First-principles data

According to HSE, Bi₂Mo₃O₁₂ (dibismuth trimolybdenum dodecaoxide) [P2₁/c, no. 14] has a calculated band gap of 3.69 eV. As measured, it has a band gap of 2.88 eV. According to r²SCAN shifted to the HSE06 gap+SOC, Na₂TlYCl₆ [R3̄, no. 148] has a refractive index at 589 nm (across c) of 1.76 and a refractive index at 589 nm (along c) of 1.75. At the r²SCAN level, Sc4Se3S [Cmmm] shows a mean Bader basin volume (Sc) of 11.3 Å³, a mean Bader basin volume (Se) of 29.1 Å³ and a mean Bader basin volume (S) of 25.3 Å³. At the r²SCAN level, Ta₄AlC₃ MAX phase shows a width of hyperbolic range of 0.03 eV and a mean interband ε2 from 800 to 2500 nm of 42.